Calculations on TaV2 (I4/mmm, tetragonal) with r2SCAN yield a resistivity times mean free path, ρλ (in the basal plane) of 4.606 10⁻¹⁶ Ω m² and a resistivity times mean free path, ρλ (along c) of 9.143 10⁻¹⁶ Ω m².
Calculations on In2LaMgZn (I-4m2, tetragonal) with PBEsol yield a resistivity times mean free path, ρλ (in the basal plane) of 23.33 10⁻¹⁶ Ω m², a resistivity times mean free path, ρλ (along c) of 32.01 10⁻¹⁶ Ω m², a Poisson's ratio (Hill average) of 0.267, a longitudinal speed of sound in a polycrystal of 4.015 km/s, a transverse speed of sound in a polycrystal of 2.263 km/s and an elastic Debye temperature of 259.8 K.
With r2SCAN, we obtain for Ge2NiSr (R-3m, rhombohedral) a resistivity times mean free path, ρλ (in the basal plane) of 14.38 10⁻¹⁶ Ω m² and a resistivity times mean free path, ρλ (along c) of 30.37 10⁻¹⁶ Ω m².
With r2SCAN, we obtain for Hf2InAl (I-4m2) a resistivity times mean free path, ρλ (in the basal plane) of 37.97 10⁻¹⁶ Ω m² and a resistivity times mean free path, ρλ (along c) of 21.87 10⁻¹⁶ Ω m².